Simulation summary

When wurtzite AlN alloyed with In and Gd at 8.33% and 8.33% of the cation sites, respectively (stress-free, one Al₄₀In₄Gd₄N₄₈ SQS, most favourable unconstrained ferroelectric reversal path identified in a cell of 48 f.u.) is calculated with LDA (remark: not checked against measurements), the ferroelectric switching energy barrier is 86.0 meV per formula unit.
When one impact of a neutral 50 eV Ar atom on clean Cu(111) (incident angle 30° (0° = normal), undeflected path 0.44 Å from one Cu and 1.77 Å from a second, both in the topmost layer, sample at 0 K) is calculated with r²SCAN molecular dynamics (remark: one trajectory, not a mean), the maximum depth d_max of Ar below the topmost host atom (negative above it) is -1.09 Å, the projectile–Cu d_min over the whole run is 1.26 Å and the maximum Cu recoil energy in the slab is 32.44 eV.
When a Cl atom (bonded to Ti) of intact adsorbed TiCl4 on clean anatase TiO₂(101) (surface coverage 0.86 nm⁻²) is calculated with PBEsol ΔSCF on r²SCAN+rVV10 geometries (remark: its lab check passed, but had no case like this), the binding energy E_b of the chlorine 2p3/2 level with respect to the vacuum level of the surface without adsorbates (calibrated to one measured line) is 203.43 eV.
When antipolar orthorhombic (Pbca) HfO2 with Al on 6.25% of the cation sites and Ta on 6.25% of the cation sites (clamped to the polar phase's (001) plane at 0% biaxial strain, in its own lowest orientation, one quasi-random Hf28Al2Ta2O64 cell) is calculated with r²SCAN+rVV10, the average effective coordination number of Al is 5.4, the mean interatomic distance from Al to its bonded neighbors is 1.983 Å, the average effective coordination number of Hf is 6.8, the mean interatomic distance from Hf to its bonded neighbors is 2.136 Å, the average effective coordination number of Ta is 6.7 and the mean interatomic distance from Ta to its bonded neighbors is 2.049 Å.
When an O atom (bonded to 2 Ga and 1 Zn; 3.74 Å from the defect) at interstitial H (charge -1; as a hydroxyl; nearest metals Zn at 2.2 Å, Ga at 2.6 Å, Ga at 2.7 Å, Ga at 2.8 Å and Ga at 2.9 Å) in amorphous oxide of Ga and Zn in the atomic ratio 5:1 is calculated with LAK on r²SCAN geometries (remark: such values missed their lab check; a learned potential made the glass; metals trap two of the electrons; includes a lasting rearrangement of the glass), the NQCC C_Q for ¹⁷O is -3.88 MHz.
When the (0001) surface of elemental silicon (space group P6₃/mmc) (hexagonal-diamond structure, 19.0 Å slab, cut between atomic planes 2.37 Å apart, reconstructed in a cell of 3.83 × 6.63 Å, for the Si atom 1.35 Å below the outermost atom) is calculated with r2SCAN (remark: may depend on the slab's thickness), the QTAIM atomic charge is 0.12 e and the nearest-neighbor Si-Si distance is 2.367 Å.
We ran rev-vdW-DF2 on cyclo[CCH₂CHCHCCH₂CHCH]* → cyclo[CCH₂CHCHCCHCHCH]* + H* on Rh(100) and found that its length of the breaking C-H bond in the transition state is 1.57 Å, its magnitude of the TS imaginary frequency with the slab atoms held fixed is 748 cm⁻¹, its transition-state net Bader charge of the adsorbate is -0.46 e and its ZPE difference between transition state and initial state is -0.16 eV.
When B on Ga's site next to Ca on Ga's site in wurtzite GaN (space group P63mc) (charge 0, spin 1/2, about Cs symmetry, nucleus: Ga with 4 N at 1.95 Å, 3.46 Å from the atom with the most spin) is calculated with DD-PBE0 on HSE06 geometries, the ⁶⁹Ga nuclear quadrupole coupling eQV_zz/h is 1.32 MHz and the Voronoi atomic spin population ρ is -0.002 electrons.